Calculated properties

r2SCAN gives the (110) surface of iron cobalt boride (FeCo<sub>2</sub>B) [Pnma, #62] a work function Φ of 4.87 eV. r2SCAN predicts that MoTeSe [Pnnm, #58] has a modulus of rigidity (G) of 22 GPa and a modulus of elasticity in tension of 52 GPa. r2SCAN gives NaLiCdGeO<sub>4</sub> [Pc, #7] a total magnetic moment per atom of 0.00 μB per atom. r2SCAN gives FeNi6Si [P4/mmm] a maximum local magnetic moment of 3.24 Bohr magnetons, a volume magnetization μ<sub>0M</sub> of 0.85 T, a magnitude of the spin polarization at the Fermi level of 58 % and a magnetic energy difference ΔE = E<sub>other</sub> − E<sub>FM</sub> (lowest-energy other order) of 7 meV per magnetic atom. r²SCAN+rVV10 gives BaWS4 [Pnma] a density of 4.54 g/cm3, an E<sub>compound</sub> − E<sub>competing</sub> phases of 70 meV/atom and an energy of cohesion of 5.06 eV atom⁻¹. r²SCAN+rVV10 predicts that Ba3BiO5 [C2] has a formation energy of -2.38 eV atom⁻¹. r2SCAN gives MnCo2Ga3 [P-3m1] a modulus of rigidity (G) of 51.1 GPa and a modulus of elasticity in tension of 138 GPa. r2SCAN gives the (10-11) surface of Zr2Co3Al [P63/mmc] a work function Φ of 3.55 eV. r²SCAN+rVV10 gives barium yttrium sulfide (BaY<sub>2</sub>S<sub>4</sub>) [Pnma, #62] a formation energy of -2.51 eV atom⁻¹. r2SCAN predicts that terbium magnesium silicide (Tb<sub>13</sub>Mg<sub>45</sub>Si) [R3m, #160] has a V/N of 24.8 Å³/atom. DD-r²SCANH gives BeSiN2 [Pca21] a calculated band gap E<sub>g</sub> of 6.79 eV. r2SCAN gives YNb3O6 [P6322] a density of 6.03 g/cm3, an E<sub>compound</sub> − E<sub>competing</sub> phases of -25 meV/atom and an energy of cohesion of 7.04 eV atom⁻¹.